DFT results

[HSE06] Ti-Co-Al compound TiCoAl (P6₃/mmc, #194): D(E) averaged from about 0.4 eV below to about 0.4 eV above E_F = 0.193 states/eV per atom
[HSE06] Cr3Si-type trimolybdenum silicide, substitutional Ta on the Mo site (Ta_Mo), 1/24 substitution: D(E) averaged from about 0.4 eV below to about 0.4 eV above E_F = 0.383 states/eV per atom